DFT results

monoclinic TiTl2I4Br2 [C2/m] / r2SCAN+rVV10 / hole effective mass along b: 0.51 mₑ / mh* (∥ c): 0.80 mₑ / hole effective mass along a*: 11 mₑ
orthorhombic Rb2GeF4 [Cmcm] / r2SCAN shifted to the HSE06 gap / threshold energy for direct absorption of 1 per micrometer: 3.91 eV / calculated offset of the absorption onset above the band gap: 0.13 eV / threshold energy for direct absorption of 10 per micrometer: 3.91 eV / α_dir(589 nm): 0.00 per μm / η_max of an ideal 0.5 μm thick solar cell (direct transitions only): 0.1 %